DFT results

| Crystal | Symmetry | System | Theory | Remark | Result |
|---|---|---|---|---|---|
| Ir lattice-matched in-plane to an Mo(100) substrate | - | 3 monolayers | r²SCAN+rVV10 | the slab's magnetism may be an artefact | surface work function 5.09 eV; shortest interfacial bond length to substrate Mo 2.57 Å; Bader charge q per atom, first atomic layer -0.63 e; abs(ms) per atom in the topmost layer, Hirshfeld partitioning 0.80 μ_B; d-band center of the top layer relative to the Fermi level -2.13 eV |
| Co lattice-matched in-plane to an V(110) substrate | - | 2 monolayers | r²SCAN+rVV10 | the slab's magnetism may be an artefact | surface work function 4.50 eV; minimum first-layer–substrate V distance 2.49 Å; Bader charge q per atom, first atomic layer -0.32 e; abs(ms) per atom in the topmost layer, Hirshfeld partitioning 1.96 μ_B; d-band center of the top layer relative to the Fermi level -1.68 eV |
| Ir | Fm-3m, cubic | unsupported Ø 0.92 nm nanowire with [111] axial orientation, made, 31 atoms per repeat | PBEsol on rescaled r²SCAN geometries | this method missed its lab check on elements' work functions | Φ 5.25 eV |
| C6H6 adsorbed on Mo(321) | - | 1.11 nm² cell | rev-vdW-DF2 | - | φ (coverage 0.9 nm⁻²) 3.94 eV; mean Bader charge per adsorbate at 0.9 per nm² -1.07 e; φ (coverage 1.8 nm⁻²) 3.62 eV; mean Bader charge per adsorbate at 1.8 per nm² -1.06 e; φ (coverage 2.7 nm⁻²) 3.61 eV; mean Bader charge per adsorbate at 2.7 per nm² -0.94 e |
| Re lattice-matched in-plane to an Mo(110) substrate | - | 3 monolayers | r²SCAN+rVV10 | - | surface work function 4.95 eV; shortest interfacial bond length to substrate Mo 2.70 Å; Bader charge q per atom, first atomic layer -0.24 e; abs(ms) per atom in the topmost layer, Hirshfeld partitioning 0.00 μ_B; d-band center of the top layer relative to the Fermi level -0.71 eV |
| CoAl | Pm-3m, cubic | suspended (110)-oriented film, 1.2 nm in thickness,, 6 atomic layers, with 8.9 N atoms/nm² adsorbed in an ordered layer on the top face | PBEsol | this method missed its lab check on elements' work functions; the adsorbed layer is unstable against desorbing as molecules | (Φ_top + Φ_bottom)/2 5.24 eV |
| I adlayer on CsCl-type RuSi (110) with a mixed Ru–Si termination | - | 0.97 nm² cell | rev-vdW-DF2 | - | φ (coverage 7.2 nm⁻²) 5.16 eV; mean Bader charge per adsorbate at 7.2 per nm² -0.22 e; φ (coverage 8.2 nm⁻²) 4.90 eV; mean Bader charge per adsorbate at 8.2 per nm² -0.22 e |
| cyclopentadienyl adsorbates on rhodium (111) | - | 1.01 nm² cell | rev-vdW-DF2 | - | φ (coverage 1.0 nm⁻²) 4.56 eV; mean Bader charge per adsorbate at 1.0 per nm² -0.13 e; φ (coverage 2.0 nm⁻²) 4.02 eV; mean Bader charge per adsorbate at 2.0 per nm² -0.21 e; φ (coverage 3.0 nm⁻²) 3.74 eV; mean Bader charge per adsorbate at 3.0 per nm² -0.28 e |
| NiAl | Pm-3m | free-standing 1.29 nm thick (100) film, 9 atomic layers, both faces Al-terminated, with 6.1 H atoms/nm² adsorbed in an ordered layer on the top face | RPBE on rescaled r²SCAN geometries | this method missed its lab check on elements' work functions | (Φ_top + Φ_bottom)/2 4.33 eV |
| Pd lattice-matched in-plane to an Nb(110) substrate | - | 2 monolayers | r²SCAN+rVV10 | - | surface work function 5.35 eV; shortest interfacial bond length to substrate Nb 2.66 Å; Bader charge q per atom, first atomic layer -0.39 e; abs(ms) per atom in the topmost layer, Hirshfeld partitioning 0.00 μ_B; d-band center of the top layer relative to the Fermi level -1.43 eV |
| Cu(111) with an adsorbed Me-amd layer | - | 1.41 nm² cell, Me-amd: N,N'-dimethylacetamidinate | rev-vdW-DF2 | - | φ (coverage 0.7 nm⁻²) 4.21 eV; mean Bader charge per adsorbate at 0.7 per nm² -0.42 e; φ (coverage 1.4 nm⁻²) 3.61 eV; mean Bader charge per adsorbate at 1.4 per nm² -0.47 e; φ (coverage 2.1 nm⁻²) 3.35 eV; mean Bader charge per adsorbate at 2.1 per nm² -0.49 e |
| an adlayer of atomic P on Al-terminated RuAl(100) | - | 1.07 nm² cell | rev-vdW-DF2 | - | φ (coverage 0.9 nm⁻²) 3.86 eV; mean Bader charge per adsorbate at 0.9 per nm² -1.75 e; φ (coverage 3.7 nm⁻²) 4.88 eV; mean Bader charge per adsorbate at 3.7 per nm² -1.67 e; φ (coverage 5.6 nm⁻²) 5.17 eV; mean Bader charge per adsorbate at 5.6 per nm² -1.59 e |